compound, space group, system, method, substitutional energy [eV]
L10 AuCu, -, "Ti-for-Cu substitution (TiCu), substituted fraction x = 1/16", DFT (r2SCAN), -0.76
TiSn3S7Se, R3m, "Al substituting for Sn, 1 in 6", MACE-MPA-0 (machine-learned potential), -0.88
Zr3S2Se4, "P3m1, trigonal", "Br-for-Se substitution (BrSe) (site 4 of 4), substituted fraction x = 1/16", rVV10, -0.48
Ta6WMo5, "C2/m, monoclinic", "vanadium-for-Mo substitution (site 3 of 3), substituted fraction x = 1/10", DFT (PBEsol), 0.46